Calculated properties

HfTeHI in R3m, neutral Te-on-I antisite, 28-atom cell, from the pure elements by DFT (LDA) (remark: doubtful: it includes the strain energy of another functional's geometry) → E_form 1.38 eV
BaPtZn3 in Cmc2_1 by r2SCAN+D3(BJ)-ATM → near-Fermi-level density of states (DOS, window half-width ≈ 0.2 eV) 0.516 states/eV per atom
AgNiO2 (silver nickel oxide) in C2/m, (1 0 0) facet, film 10.4 angstroms in thickness by DFT-HSE06 → total magnetic moment per atom 0.25 μB/atom
Au4Cu4Ge in I4/mmm, indium-on-gold substitution (In_Au), 1 out of 12 by PET-OMAD-S (machine-learned potential) → substitution energy 0.03 eV
Co2PtNiAl4 in R-3m, neutral cobalt-on-nickel antisite defect (Co_Ni), 32 atoms per supercell, pure elements as reference by DFT-HSE06 (remark: doubtful: it includes the strain energy of another functional's geometry) → E_form 0.72 eV
CoPtSi2 in P21, (001) surface, 4.7 Å film by DFT-r2SCAN → mean nearest-neighbor separation 2.326 Å, film thickness t from the outermost nuclear positions 2.868 Å, minimum interatomic distance 2.291 Å
Na3Sr2CaSb2Bi in Amm2, neutral Na vacancy (site 2 of 2), 36-atom cell, from the pure elements by DFT-PBEsol → E_form 1.36 eV
NaLaHf2O6 in Imm2, niobium-on-hafnium substitution (Nb_Hf), 1 out of 8 by DFT-PBEsol → substitution energy 3.03 eV
Ir3Pt in C2/m, silver-on-platinum substitution (Ag_Pt), 1 out of 9 by vdW-DF2 (remark: doubtful: it includes the strain energy of another functional's geometry) → substitution energy 0.48 eV
LiNbWO6 in P-421m, (100) surface, 4.7 Å film by optPBE-vdW (remark: doubtful: it includes the strain energy of another functional's geometry) → γ_surf 0.85 J/m^2
PdIn4 (1 0 1) surface in P4/nbm, film 8.5 angstroms in thickness by DFT-PBEsol → near-Fermi-level density of states (DOS, window half-width ≈ 0.2 eV) 0.489 states/eV per atom
Fe2CoNi9 in P4/mmm by DFT-r2SCAN → near-Fermi-level density of states (DOS, window half-width ≈ 0.4 eV) 0.772 states/eV per atom, spin polarization P close to the Fermi level -65.36 %, largest local magnetic moment (spin contribution) 3.194 Bohr magnetons